First-principles data

crystal & case & theory & remark & result \\
\hline
interstitial In near the interface of amorphous SiO2 on amorphous InGaZnO4 (model 2) & 0.6 Å into the amorphous SiO2 from interface 1, bonded to 6 O at charge +3, bonded to 6 O at charge +1 & DFT-HSE06 & one site in one model; one charge is only metastable; includes a wider rearrangement of the stack; not converged with the cell's size; this method missed its lab check & trap energy E$_{T}$ − E$_{V}$ for the +3/+2 transition, with respect to the a-InGaZnO$_{4}$ valence band 3.04 eV; trap depth below the conduction band of amorphous InGaZnO$_{4}$, +3/+2 transition -0.41 eV; trap energy E$_{T}$ − E$_{V}$ for the +3/+2 transition, with respect to the a-SiO$_{2}$ valence band 4.48 eV; trap depth below the conduction band of amorphous SiO$_{2}$, +3/+2 transition 2.99 eV \\
C_O with added H near the a-Al$_{2}$O$_{3}$/a-InGaZnO$_{4}$ interface & depth in a-InGaZnO$_{4}$ = 1.2 Å, relative to interface 1 & DFT-HSE06 & one site in one model; one charge is only metastable; the passivant doesn't stay bonded at the defect; includes a wider rearrangement of the stack; its depth differs with its charge; this method missed its lab check & trap energy E$_{T}$ − E$_{V}$ for the +5/+4 transition, with respect to the a-InGaZnO$_{4}$ valence band 4.59 eV; trap energy E$_{T}$ − E$_{V}$ for the +1/0 transition, with respect to the a-InGaZnO$_{4}$ valence band 3.98 eV \\